First-principles data

[v2-sregTM] tetragonal HfRhPtIn (100) in I-4m2, 8.4 Å thick layer: vacuum work function = 4.34 eV
[BEEF-vdW] HfZrTaS6, Br incorporated on the S sublattice (next to 1 Hf and 2 Zr) in a sheet, 1 out of 18 (remark: doubtful: the cells may differ in a second way, such as a distortion that only some of them made, so their differences needn't come from the stated change): vacuum work function = 5.39 eV